Calculated properties

At the r2SCAN+rVV10 level, Pt(MeCp)Me3 adsorbed on bare Ta(110) (coverage 0.81 per nm², intact) (remark: partly dissociated, with a bond stretched by over 18%; at best metastable, as a reacted form is lower in r2SCAN+rVV10) shows a shortest bond from adsorbate Pt to surface Ta of 2.68 Å, a shortest bond from adsorbate C to surface Ta of 2.43 Å, a shortest bond from adsorbate H to surface Ta of 1.99 Å, a largest change in Pt-C bond length on adsorption of 1.394 Å, a largest change in C-H bond length on adsorption of 0.104 Å and a largest change in C-C bond length on adsorption of -0.034 Å.